| compound | symmetry | system | functional | remark | surface energy per unit area [J/m2] |
|---|---|---|---|---|---|
| AlBNP | P3m1 | (11-20) surface, film 11.1 angstroms in thickness | MS2 | doubtful: it includes the strain energy of another functional's geometry | 1.40 |
| Pt<sub>2</sub>B | P6<sub>3</sub>/mmc | (10-10) surface, film 10.2 angstroms in thickness | GGA-PBE | doubtful: the cells may differ in a second way, such as a distortion that only some of them made, so their differences needn't come from the stated change | 1.11 |